Q: What does DFT-r2SCAN give for Ca4DyO5 in I4/m?
A: The bulk modulus B is 127 GPa.